DFT results

Q: What does DD-PBE0 on HSE06 geometries give for W_Al in 2H-aluminum nitride (charge -1, spin 2, about Cs symmetry, nucleus: N with 3 Al at 1.83 to 1.86 Å and 1 W at 2.16 Å, 2.16 Å from the atom with the most spin, mean of 2 alike) (remark: sensitive to the k-mesh; the sign means little, as η is near 1)?
A: The ¹⁴N nuclear quadrupole coupling constant is -0.35 MHz.